Computed values

PET-OMat-S (machine-learned potential) gives tetragonal Rb3TlCl4 [#139] (biaxially strained by -1.5% in the (100) plane) an E(ε) − E(0) of 2.019 meV per atom and an average in-plane normal stress (+ tensile, − compressive) of -0.619 GPa. PET-OMat-S (machine-learned potential) predicts that tetragonal Ti4WCo3 [#123] has a lowest optical phonon frequency at Γ (imaginary shown as negative) of 70.64 cm⁻¹.